Q: What does r²SCAN on r²SCAN+rVV10 geometries give for a surface Mo atom (bonded to 10 Mo, and to Si of the adsorbate; level with the adsorbate-free surface's top heavy atom; one of 2 alike) beside reacted SiCl4 (split into ClSi (on Mo) and 3 × Cl (on Mo)) on uncovered (110) face of molybdenum (0.89 nm⁻² coverage) (remark: other products may be lower)?
A: The Mo Bader charge (ground state) is 0.03 e and the Q_Bader of Mo (final state, incl. core-hole charge) is -0.45 e.